Simulation summary

Q: What does PET-MAD-S 1.6 (machine-learned potential) give for a neutral As vacancy defect in lautite (CuAsS) (24-atom cell, from the pure elements)?
A: The formation energy E_f is 1.54 eV.

Task: estimate the PBE+D3 result for rhombohedral InAlTe3 (space group R-3, No. 148) (remark: doubtful).
Answer: D(E) averaged from about 0.4 eV below to about 0.4 eV above E_F 0.075 states/eV per atom

Q: What does DFT-HSE06 give for cubic Na3CaYSe4 (space group P-43m, No. 215)?
A: The theoretical widest band gap in the vicinity of the Fermi level is 3.480 eV and the theoretical E_gap (HOMO-LUMO) is 3.480 eV.

Q: What does DFT (LDA) give for the monoclinic K2MgMnF6(110) surface (space group C2/m, No. 12) (6.2 Å film)?
A: The magnetic moment per atom is 0.50 μB/atom.

Task: estimate the optB86b-vdW result for the orthorhombic Ti2TaAl3(110) surface (space group Pmmm, No. 47) (4.6 Å film).
Answer: D(E) averaged from about 0.2 eV below to about 0.2 eV above E_F 1.404 states/eV per atom

Task: estimate the DFT-PBEsol result for substitutional Bi on the Sr site in cubic strontium titanate (1 in 8).
Answer: substitution energy 5.66 eV

Task: estimate the PET-OMAD-S (machine-learned potential) result for substitutional La on the Zr site in tetragonal zirconia (ZrO2) (space group P4_2/nmc, No. 137) (1 in 8).
Answer: substitution energy 5.01 eV

Task: estimate the DFT (LDA) result for a neutral Li interstitial defect in rhombohedral bismuth telluride (Bi2Te3) (space group R-3m, No. 166) (under +1% of biaxial strain in the (0001) plane, 35-atom cell).
Answer: theoretical E_gap (HOMO-LUMO) 0.000 eV

Task: estimate the GFN1-xTB (tight binding) result for a neutral Si vacancy defect (next to 1 C) in cubic Si7C (space group P-43m, No. 215) (32-atom cell).
Answer: D(E) averaged from about 0.4 eV below to about 0.4 eV above E_F 0.348 states/eV per atom

Task: estimate the DFT (LDA) result for the monoclinic SnGe2N4(010) surface (space group P2_1/m, No. 11) (6.4 Å film).
Answer: surface energy σ 2.03 J/m2

Task: estimate the DFT-PBEsol result for substitutional Cu on the Pd site in orthorhombic ScPdSb (space group Imm2, No. 44) (under +0.75% of biaxial strain in the (110) plane (on the ordered crystal's own axes), 1 in 8).
Answer: unit-cell parameter a 4.405 Å, unit-cell parameter b 4.482 Å, unit-cell edge length c 6.339 Å, average distance from the impurity site to the 8 nearest atoms 2.713 Å and atomic volume change ΔΩ/Ω_0 -0.428 %

Q: What does revPBE give for auricupride (AuCu3) (remark: doubtful)?
A: The average v_F is 8.711 10⁵ m/s.